{"compound": "ZnIrAs2", "space_group": "R3m, #160", "method": "DFT (PBE)", "density of states within about 0.2 eV of the Fermi level [states/eV per atom]": 0.427, "mean Fermi velocity [10⁵ m/s]": 5.621}
{"compound": "Ta3Ga2", "space_group": "P4/mbm, #127", "system": "(110) biaxial strain, ε = +2%", "method": "optB88-vdW", "density of states within about 0.2 eV of the Fermi level [states/eV per atom]": 0.367}
{"compound": "Fe2RuPd2Ni3", "space_group": "Pmm2", "system": "+0.75% biaxial strain in the (010) plane", "method": "PW91", "density of states within about 0.2 eV of the Fermi level [states/eV per atom]": 0.951, "spin polarisation near the Fermi level [%]": -18.90, "largest spin moment on one atom [μB]": 3.102}
{"compound": "FeAg", "space_group": "R-3m, #166", "method": "DFT (PBE)", "density of states within about 0.2 eV of the Fermi level [states/eV per atom]": 0.908, "mean Fermi velocity [10⁵ m/s]": 3.830, "spin polarisation near the Fermi level [%]": -67.79, "largest spin moment on one atom [μB]": 2.832}